{"compound": "BAl3N4", "space_group": "P-43m", "method": "PBE", "remark": "doubtful: it includes the strain energy of another functional's geometry", "formation enthalpy [eV atom⁻¹]": -1.12}